Calculated properties

## bare α-Al2O3(0001), surface Al atom (bonded to 3 O, and to Cl of the adsorbate; 0.3 Å above the adsorbate-free surface's top heavy atom) beside intact adsorbed SiH3Cl, coverage 0.73 per nm²
HSE06 ΔSCF on r²SCAN+rVV10 geometries results
remark: its lab check passed, but had no case like this; partly dissociated, with a bond stretched by over 18%; its calibration, in a metal, may not carry over; at best metastable, as a reacted form is lower; a bond of the surface opens
BE(Al 2p3/2) relative to E_vac of the surface prior to adsorption (single-line experimental calibration): 78.33 eV